First-principles data

C9H10N4O3 (P-1) | r2SCAN+rVV10 | electron band mass 4.30 mₑ
SbP2O7 (Pna2_1, #33) | DFT-r2SCAN | electron band mass 1.60 mₑ
Na3Ho3SnS8 (R-3m, #166) | DFT-r2SCAN | electron band mass 0.36 mₑ
C12H10MgO5S (C2/c) | r2SCAN+rVV10 | electron band mass 3.40 mₑ
Cl3F (Cmc2_1, #36) | r2SCAN+rVV10 | electron band mass 1.50 mₑ
Bi6AmO12 (R-3, #148) | DFT-r2SCAN | electron band mass 2.50 mₑ
Co2(TeO3)F2 (Pnma, #62) | r2SCAN+U | electron band mass 4.40 mₑ
gamma-indium(III) sulfide | r2SCAN+rVV10 | electron band mass 0.32 mₑ
AgUBr6 (C2, #5) | r2SCAN+rVV10 | electron band mass 14.00 mₑ
AgTcCl4 (P-1, #2) | r2SCAN+rVV10 | electron band mass 13.00 mₑ
BaPdRhO6 (P312, #149) | DFT-r2SCAN | electron band mass 14.00 mₑ
TlS3Br (P-1, #2) | r2SCAN+rVV10 | electron band mass 2.60 mₑ
C8H6F3N5O2 (P-1, #2) | r2SCAN+rVV10 | electron band mass 6.30 mₑ
BiAuSnTe3 (P2_1/m, #11) | r2SCAN+rVV10 | electron band mass 0.24 mₑ
YAuO3 (P21/m) | DFT-r2SCAN | electron band mass 1.20 mₑ
ReTe2Cl12 (P-1, #2) | r2SCAN+rVV10 | electron band mass 4.60 mₑ
NaBi3O2(AsO4)2 (P1, #1) | DFT-r2SCAN | electron band mass 0.60 mₑ
Ca2AgSbSe4 (P2/m) | r2SCAN+rVV10 | electron band mass 0.29 mₑ
MnRh2Se4 (Fd-3m) | DFT-r2SCAN | electron band mass 0.39 mₑ
BaNiS2 (P4/nmm, #129) | DFT-HSE06 | electron band mass 1.30 mₑ
MnInSn2S5 (P2_1, #4) | r2SCAN+rVV10 | electron band mass 2.40 mₑ
RbPaSe2S (P4/mmm, #123) | r2SCAN+rVV10 | electron band mass 4.60 mₑ
RbNaOsO4 (I-4, #82) | DFT-r2SCAN | electron band mass 4.00 mₑ
BaAgAsTe3 (P2_1/m, #11) | r2SCAN+rVV10 | electron band mass 0.28 mₑ